{"compound": "β-ZrF4 (-111) surface", "system": "reaction Zr* + 4 F* + 3 H(Me2amd)(g) → Zr vacancy + ZrF(Me2amd)3(g) + 3 HF(g) (Me2amd = N,N'-dimethylacetamidinate) at a top Zr atom (originally bonded to 6 F), 1.80 nm² cell", "method": "HSE06-D3(BJ)//r2SCAN+rVV10", "remark": "r2SCAN+rVV10 missed its lab check on which materials etch", "overall energy of reaction per atom etched [eV]": 3.72}
{"compound": "GaF3(01-12) at its sixfold site", "system": "reaction Ga* + 3 F* + 2 Hacac(g) → Ga vacancy + GaF(acac)2(g) + 2 HF(g) at a top Ga atom (originally bonded to 6 F), 2.01 nm² cell", "method": "ωB97M-V//r2SCAN+rVV10", "remark": "r2SCAN+rVV10 missed its lab check on which materials etch", "overall energy of reaction per atom etched [eV]": 3.21}
{"compound": "fluorinated m-ZrO2(-111) with 18.0 F/nm²", "system": "reaction Zr* + 4 F* + 2 CO(g) → Zr vacancy + ZrF4(CO)2(g) at a top Zr atom (originally bonded to 6 F; already out on the surface, 6.4 Å from its lattice site), in a rebuilt form of the surface, 1.33 nm² cell", "method": "r2SCAN+rVV10", "remark": "not checked against measurements; the surface has many rebuilt forms, and lower ones may exist; the surface is metastable, as it has a lower form", "overall energy of reaction per atom etched [eV]": 1.91}
{"compound": "bulk SnF4", "space_group": "I4/mmm", "system": "etch reaction SnF4(s) + 3 HBr(g) → SnFBr3(g) + 3 HF(g)", "method": "rev-vdW-DF2//r2SCAN+rVV10", "remark": "only r2SCAN+rVV10 has a lab check's verdict", "overall energy of reaction per atom etched [eV]": -0.22}